DFT results

WTiC [P3m1] | r2SCAN (remark: without LO-TO splitting) | top zone-centre optical mode 677 cm-1